Simulation summary

A defect pair of a Be-on-Al substitution and a Ti-on-Al substitution in wurtzite aluminum nitride (P63mc) (-1 charge state, S = 1/2, symmetry close to Cs) was studied in DD-PBE0 on HSE06 geometries, where its summed spin population Σρ(Al) equals 0.05 electrons, its summed spin population Σρ(Be) equals 0.00 electrons, its summed spin population Σρ(N) equals 0.07 electrons and its summed spin population Σρ(Ti) equals 0.87 electrons.
A defect pair of a La-on-Al substitution and interstitial O in alpha-alumina (R-3c) (charge state +1, total spin 1/2, approximate point group C1) was studied in DD-PBE0 on HSE06 geometries, where its summed spin population Σρ(Al) equals 0.00 electrons, its summed spin population Σρ(La) equals 0.00 electrons and its summed spin population Σρ(O) equals 1.00 electrons.
Within DD-PBE0 on HSE06 geometries, a defect pair of an Al-on-Zr substitution and a Ta-on-Hf substitution in HZO (Pc) (polar orthorhombic phase, alternating Hf/Zr (001) layers, charge state -1, S = 1/2, approximately C1 symmetry) is found to have a summed spin population Σρ(Al) of 0.00 electrons, a summed spin population Σρ(Hf) of 0.04 electrons, a summed spin population Σρ(O) of 0.24 electrons, a summed spin population Σρ(Ta) of 0.67 electrons and a summed spin population Σρ(Zr) of 0.05 electrons.